Task: estimate the r2SCAN+rVV10 result for the reaction O-Cu(acac)* + H2O → O-Cu(OH)* + Hacac (co-reactant's ligand exchange; following O-H* + Cu(acac)2 → O-Cu(acac)* + Hacac; the grafted Cu is bonded to one O of the surface) on α-cristobalite SiO₂(101) with 4.9 Q3 silanols (single Si-OH) per nm² (in-plane supercell area 1.63 nm²) (remark: not checked against measurements).
Answer: pre-reaction adsorption energy, negative when bound -0.98 eV, energy change on going from the separated reactants to the separated products 1.01 eV, reaction energy ΔE, separated reactants → adsorbed products (before desorption) 0.19 eV and desorption energy of the gas-phase product 0.82 eV

Q: What does rev-vdW-DF2//r2SCAN+rVV10 give for the reaction AlEt3 → AlEt2* + Et* (dissociative adsorption) on bare Si(100), with buckled dimers (p(2×2)) (1.18 nm² cell) (remark: not checked against measurements)?
A: The reactant E_ad (negative for exothermic adsorption) is -1.40 eV, the energy of reaction from isolated reactants to product is -2.81 eV and the ΔE from the isolated reactants to the product at the lowest-energy site found is -3.11 eV.

Task: estimate the HSE06-D3(BJ)//r2SCAN+rVV10 result for the reaction B2H6(g) → BH3* + BH3(g) (dissociative adsorption) at the two atoms of one dimer (bare Ge and bare Ge) on otherwise H-covered Ge(001)-2×1, strained by +1.5% in its plane (2.64 nm² cell) (remark: not checked against measurements).
Answer: pre-reaction adsorption energy, negative when bound -0.38 eV, energy change on going from the separated reactants to the separated products 1.03 eV and energy change from the separated reactants to the separated products, at the energetically preferred site found 0.60 eV

Q: What does HSE06-D3(BJ)//r2SCAN+rVV10 give for the etch step (*N)3SiF + H2O(g) → (*N)2SiF(OH) + *NH (H2O breaking the Si-N back bond) on β-Si3N4(10-10) with 4.5 NH2 and 4.5 NH per nm² (1.32 nm² cell) (remark: not checked against measurements)?
A: The initial-state adsorption energy E_ad (negative for binding) is -0.65 eV and the reaction energy at the most favourable site found (product relative to separated reactants) is -0.26 eV.